Computed values

Q: What does hybrid DFT (HSE06) give for V$_3$Pb (Cmcm)?
A: The enthalpy of formation is 0.05 eV per atom.

Q: What does DFT (r2SCAN) give for BaPtZnGa2 (I-4m2)?
A: The electronic density of states near the Fermi level (within about 0.2 eV) is 0.536 states/eV per atom.

Task: estimate the PET-OMat-S (machine-learned potential) result for Sr$_2$AgMg (P2$_1$/m).
Answer: Voigt–Reuss–Hill shear modulus 8.30 GPa, VRH-averaged elastic modulus E 21.96 GPa, Poisson's ratio ν$_H$ in the Hill approximation 0.323, v$_L$ (polycrystal) 2.982 km/s, polycrystalline transverse sound velocity 1.526 km/s and θ$_D$ from the mean sound velocity 154.4 K

Task: estimate the DFT (r2SCAN) result for TaPd8 (I4/mmm).
Answer: C$_{33}$ 247.7 GPa, C$_{44}$ 98.69 GPa, Poisson's ratio ν$_H$ in the Hill approximation 0.347, v$_L$ (polycrystal) 4.775 km/s, polycrystalline transverse sound velocity 2.310 km/s and θ$_D$ from the mean sound velocity 313.2 K